| Crystal | Symmetry | Case | Theory | Remark | Result | lab value |
|---|---|---|---|---|---|---|
| wurtzite CdS | P63mc | - | DFT-PBEsol | - | lowest optical phonon at the zone centre (negative if imaginary) 41.96 cm⁻¹ | - |
| Ti2HfCN2 | P3m1 | +3% uniaxial strain along [0001], other dimensions held | rSCAN | - | density of states within about 0.4 eV of the Fermi level 0.348 states/eV per atom | - |
| europium monotelluride | Fm-3m | - | WC | doubtful | density of states within about 0.2 eV of the Fermi level 0.068 states/eV per atom; spin polarisation near the Fermi level 93.46 % | - |
| InAl3N4 (indium aluminum nitride) | P3m1 | -1.2% uniaxial strain along [0001] | DFT-PBEsol | - | lattice constant a 3.217 Å; lattice constant c 10.34 Å; density 4.515 g/cm³; mean distance to the nearest neighbour 1.907 Å; shortest distance from Al to its first shell of neighbours 1.866 Å; longest distance from Al to its first shell of neighbours 1.937 Å | - |
| MgCdS2 (magnesium cadmium sulfide) | R-3m | - | DFT-PBEsol | doubtful | hole mass (harmonic mean over directions) 0.738 m_e | - |
| CsCl-type LiAu | Pm-3m | +3% biaxial strain in the (111) plane | PW91 | - | density of states within about 0.2 eV of the Fermi level 0.226 states/eV per atom; mean Fermi velocity 11.09 10⁵ m/s; energy relative to the unstrained cell 9.622 meV/atom; mean in-plane stress, positive in tension 3.221 GPa | - |
| TaW2MoS8 (tantalum tungsten molybdenum sulfide) | Pmm2 | -2% uniaxial strain along [100] | r2SCAN+rVV10 | - | longest distance from W to its first shell of neighbours 2.424 Å; mean transverse strain 0.368 % | - |
| Hf2ZrS6 (hafnium zirconium sulfide) | R-3 | +2.25% biaxial strain in the (0001) plane | PBE0@PBE | - | theoretical band gap 2.55 eV | - |
| Ta2WC3 (tantalum tungsten carbide) | C2/m | +2.4% uniaxial strain along [010] | DFT-PBEsol | - | longest distance from Ta to its first shell of neighbours 2.231 Å; mean transverse strain -0.644 % | - |
| Sn2Si3 (tin silicide) | R3m | - | DFT-PBEsol | - | formation energy 0.15 eV/atom | - |
| Sn3SiGe4 | Cm | -2.25% uniaxial strain along [010] | GFN1-xTB (tight binding) | - | volume 26.7 Å³/atom | - |
| Ca2CuSbO4 | P4/mmm | at 5 GPa | DFT-PBE | - | volume 13.2 Å³/atom | - |
| corundum-type diindium trioxide | - | +4.5% shear strain between [1-100] and [0001] | r2SCAN+D3(BJ) | - | theoretical smallest direct gap 1.865 eV | unstrained In2O3 (cubic, Ia-3): band gap 2.8 eV (direct) |
| MgCdCl4 | P2/m | - | PBEsol+D3 | doubtful | hole mass (harmonic mean over directions) 1.481 m_e | - |
| AlPS4 | P222 | - | PET-MAD-S 1.6+D3(BJ) (machine-learned potential) | - | formation energy -0.75 eV/atom | - |
| TiV3O8 (titanium vanadium oxide) | P2/m | -2.25% biaxial strain in the (001) plane, other dimensions held | revPBE | - | magnetic moment 0.25 μB/atom | - |
| WHfS4 (tungsten hafnium sulfide) | P-6m2 | -0.8% biaxial strain in the (0001) plane | hybrid DFT (HSE06) | doubtful: the step to a band edge, which was taken from another method's bands, may not hold here | theoretical band gap 0.00 eV | - |
| Ge2BiGaS5 | P3m1 | - | SCAN | - | theoretical smallest direct gap 0.709 eV | - |
| Ag6Ni6MnO14 (silver nickel manganese oxide) | R-3 | - | PBE+U | - | formation energy -0.85 eV/atom | - |
| YZr2Ni3Al3 | Ima2 | - | PET-OMat-S (machine-learned potential) | - | formation energy -0.64 eV/atom | - |
| tetragonal rutile tin(IV) oxide | - | +3% biaxial strain in the (001) plane | PBE0 | - | theoretical band gap 2.83 eV | unstrained SnO2 (tetragonal, P42/mnm): band gap 3.6 eV |
| cadmium(II) selenide | P63/mmc | - | PET-MAD-S 1.6 (machine-learned potential) | - | energy relative to the wurtzite structure 123.5 meV/atom | - |
| tetragonal strontium tin oxide | I4/mcm | +1.5% uniaxial strain along [001] | DFT-PBEsol | - | electron effective mass 0.29 m_e | - |
| NiGeSe2 | P4mm | on the lattice of PbGeSe2 | DFT-PBE | - | density of states within about 0.2 eV of the Fermi level 0.947 states/eV per atom; mean Fermi velocity 2.686 10⁵ m/s; spin polarisation near the Fermi level -56.48 %; largest spin moment on one atom 0.835 μB | - |